Q: What does PBEsol give for perovskite (SrTiO₃)_8 containing 6 Sr-site Ca and 6 Ti-site Hf (single quasirandom configuration, fully relaxed at zero pressure) (remark: not checked against measurements; the perovskite cell's tilts and polarity may come from its cation order)?
A: The ΔE vs. 0.25 SrTiO₃ (perovskite) + 0.75 CaHfO₃ (perovskite) is 94.7 meV per formula unit.